* ZrTiN(010) in Pmmn, film thickness 10.3 Å: r²SCAN+SOC γ<sub>surf</sub> 1.82 J/m²
* VCu5 in P2/m: MACE-MPA-0 (machine-learned potential) volume per atom 12.5 Å3/atom
* Y<sub>2</sub>NiPd<sub>7</sub>P<sub>4</sub> in P-1, two dopants in close proximity: r²SCAN mean density of states in a window of roughly ±0.4 eV centred on E<sub>F</sub> 0.393 states/eV per atom, pair binding energy (negative = bound) -0.049 eV
* L12 TiPd<sub>3</sub>, vanadium atom occupying a titanium lattice site, on 1 of 8 sublattice sites: r²SCAN+D3(BJ) ΔE<sub>sub</sub> 1.34 eV
* Cs<sub>2</sub>AgCuBrCl<sub>5</sub> in Fmm2: r²SCAN R(589 nm) 12.09 %, refractive index at 589 nm 1.215, extinction coefficient κ (λ = 589 nm) 0.789, refractive index at 193 nm 1.978, extinction coefficient κ (λ = 193 nm) 0.308
* RuH in Fm-3m: r²SCAN cell parameter a 3.970 Å, ρ 10.84 g/cm³, mean distance to the closest neighbouring atom 1.985 Å, shortest nearest-neighbor distance 1.985 Å
* MoO<sub>2</sub> in Fm-3m, F<sub>O</sub> defect, on 1 of 32 sublattice sites: r²SCAN ΔE<sub>sub</sub> 0.84 eV
* ZrTa<sub>2</sub>C<sub>3</sub> in C2/c, V<sub>Ta</sub> (q = 0) defect (site 1 of 2), periodic cell with 36 atoms: r²SCAN+SOC mean density of states in a window of roughly ±0.4 eV centred on E<sub>F</sub> 0.235 states/eV per atom
* CsKCd<sub>2</sub>P<sub>2</sub> in P-3m1, V<sub>P</sub> (q = 0) defect, 24-atom cell, chemical potentials of the pure elements: HSE (remark: doubtful: it includes the strain energy of another functional's geometry) ΔE<sub>f</sub> 2.48 eV
* Ti<sub>6</sub>Ga<sub>2</sub>As in P-62m, Li<sub>Ga</sub> defect, with 25% lithium: optB88-vdW mean density of states in a window of roughly ±0.4 eV centred on E<sub>F</sub> 1.077 states/eV per atom
* BaInSb in Pnma, Ge substituting for Sb, 1 in 8: optB86b-vdW (remark: doubtful: it includes the strain energy of another functional's geometry) ΔE<sub>sub</sub> 0.76 eV
* ordered BaTe$_{0.5}$Se$_{0.5}$S in Pm: HSE06+D3 BaSeS–BaTeS mixing energy (Cmcm endmembers as reference) 5.101 meV/atom
* Ca4Mg in I4/m, (101) surface, 11.1 Å film: DFT-LDA mean density of states in a window of roughly ±0.2 eV centred on E<sub>F</sub> 1.248 states/eV per atom
* Co5NiS8 in I-4m2, neutral Ni-on-S antisite (next to 3 Co and 1 Ni), 28-atom cell: r²SCAN+rVV10 mean density of states in a window of roughly ±0.4 eV centred on E<sub>F</sub> 0.717 states/eV per atom
* CaMg<sub>6</sub>Y in P4/mmm, Zn<sub>Mg</sub> defect (site 1 of 2), on 1 of 24 sublattice sites: LAK (remark: doubtful: it includes the strain energy of another functional's geometry) ΔE<sub>sub</sub> -0.05 eV
* HfNb2Cr2N5 in R3m, Co substituting for Cr (site 1 of 2), 1 in 8: r²SCAN+rVV10 (remark: doubtful: the cells may differ in a second way, such as a distortion that only some of them made, so their differences needn't come from the stated change) mean density of states in a window of roughly ±0.4 eV centred on E<sub>F</sub> 0.303 states/eV per atom, electron spin polarization in an energy window around E<sub>F</sub> 11.43 %, total spin moment per cell 19.31 μ_B